DFT results

GFN1-xTB (tight binding) run on SSeW (space group No. 187), (0001) in-plane biaxial strain of -2.4% finished: volume = 17.2 Å³ per atom
r2SCAN run on Ru5Pt3 (space group P-6m2), -1% biaxial strain in the (0001) plane finished: volume = 14.1 Å³ per atom